Computed values

formula; symmetry; case; theory; surface energy γ [J m-2]
As3CV5; P63/mcm, no. 193; (11-22) slab; DFT-r2SCAN; 1.19